First-principles data

At the DFT-r2SCAN level, CsPdPu2S4 (Cmcm, No. 63) shows a heat of formation of -1.7 eV atom⁻¹.
At the DFT-r2SCAN level, Ti2CuIn (I4/mmm, No. 139) shows a ħω_p of 2.12 eV, a root-mean-square Fermi velocity of 2.78 ×10⁵ m/s, a ρ0λ product of 32.9 ×10⁻¹⁶ Ω m², a smallest principal plasma frequency of 1.46 eV, a maximum plasma frequency of 2.38 eV and a ρλ along the most favorable axis of 27.5 ×10⁻¹⁶ Ω m².